CaSeO4 (P6_222, #180), v_Ca (q = 0), supercell size: 36 atoms, reference: pure elements by MACE-MPA-0 (machine-learned potential) => formation enthalpy 10.38 eV
MgZnO2 (C2/m), neutral Zn vacancy (site 1 of 2), 24-atom cell, from the pure elements by r²SCAN+D4 (remark: doubtful: it includes the strain energy of another functional's geometry) => formation enthalpy 5.10 eV
HgZnSSe (R3m, #160), Se_S (q = 0), supercell size: 28 atoms, reference: pure elements by SevenNet-0 (machine-learned potential) => formation enthalpy 0.01 eV
SnGeSb2Te5 (Cm), neutral Te vacancy (site 4 of 5), 36-atom cell, from the pure elements by r²SCAN (remark: doubtful: it includes the strain energy of another functional's geometry) => formation enthalpy 1.51 eV
AlB2-type YB2, C_i (q = 0), Y-rich chemical potentials, 36 atoms per supercell, biaxial ε_∥ = -1% in (0001) by PBE => formation enthalpy 0.97 eV
rock-salt BaTe (Fm-3m), neutral Ba vacancy, 32-atom cell, Te-rich by MACE-MPA-0 (machine-learned potential) => formation enthalpy 0.62 eV
BaLiAgGeSe4 (I-4), neutral Li interstitial, 32-atom cell, from the pure elements by PBE (remark: doubtful: it includes the strain energy of another functional's geometry) => formation enthalpy -0.27 eV
Ge2SSe3, v_Se (q = 0) (site 3 of 3) in a sheet, supercell size: 36 atoms, reference: pure elements by PBE+D3(BJ) => formation enthalpy 0.04 eV
rock-salt PbSe (Fm-3m, #225), O_i (q = 0), Pb-rich limit, 32-atom supercell by MACE-MPA-0 (machine-learned potential) => formation enthalpy -0.58 eV
Zn2STe (R3m), neutral S-on-Te antisite, 28-atom cell, from the pure elements by r²SCAN => formation enthalpy -0.98 eV
Ta2Nb4C3 (C2/m, #12), v_Nb (q = 0) (site 2 of 2), supercell size: 27 atoms, reference: pure elements by PBEsol => formation enthalpy 5.39 eV
CuNi2O4 (Fd-3m, #227), v_Cu (q = 0), supercell size: 28 atoms, reference: pure elements by PBE (remark: doubtful: it includes the strain energy of another functional's geometry) => formation enthalpy 1.17 eV